DFT results

r2SCAN+rVV10 gives wurtzite BeO doped with 16.7% Zn on the cation sites (stress-free, one quasi-random Be40Zn8O48 cell, single domain) a clamped-ion piezoelectric constant e33 of -0.59 C/m², an e33^int of 1.09 C/m² and a C33 at fixed internal atomic coordinates of 478 GPa.